Calculated properties

When an O atom (bonded to 3 In and 1 Ga; to 2 In and 2 Ga without the defect; 3.56 Å from the defect) at interstitial H (charge -1; as a hydroxyl; nearest metals In at 2.5 Å, In at 2.7 Å, Ga at 2.9 Å, In at 3.0 Å and Ga at 3.0 Å) in low-density amorphous InGaZnO₄ (5.53 g/cm³) is calculated with r2SCAN (remark: not checked against measurements; a learned potential made the glass; it may ionize in a larger cell; metals trap two of the electrons, and in HSE06 such forms are almost never as stable as charge +1; without the cell's charged background, about 0.2 eV higher per unit of positive charge; with the core hole its sign may differ), the initial-state O 1s binding-energy shift (relative to its element's mean in the defect-free film) is 0.05 eV and the initial-state O 1s binding-energy shift (relative to the same atom without the defect) is -0.43 eV.